HSE predicts that a thin film exposing the (100) face of HfNbPd (film thickness ~8 Å, plane indexed on the ordered lattice, Pt replacing the outermost Pd atoms) has an electron work function of 3.7 eV.